Simulation summary

Q: What does rev-vdW-DF2 give for Mo(NH$_3$)(CO)$_3$* on the Mo/N-terminated β-Mo$_2$N(001) surface?
A: The nearest-neighbour Mo_ads–N_surf distance is 2.20 angstrom, the shortest Mo_ads–Mo_surf distance is 2.75 angstrom, the nearest-neighbour C_ads–Mo_surf distance is 2.00 angstrom, the nearest-neighbour O_ads–Mo_surf distance is 2.26 angstrom, the largest Mo-C bond length inside the adsorbate is 2.13 angstrom and the largest C-O bond length inside the adsorbate is 1.36 angstrom.